Calculated properties

We ran DFT (PBEsol) on W4CS [I-4m2] and found that its mean atomic volume is 14 Å^3/atom.
When ZnSiN2 [P-6m2] is calculated with DFT-LDA, the enthalpy of formation is 0.1 eV atom⁻¹.